SevenNet-0 (machine-learned potential) run on NiRhAl2 (P4/mmm) (remark: without LO-TO splitting) finished: top zone-centre optical mode = 372 cm^-1
r2SCAN+D4 run on InBSb2 (R3m) finished: electronic DOS in a window of about ±0.2 eV centered on the Fermi energy = 0.154 states/eV per atom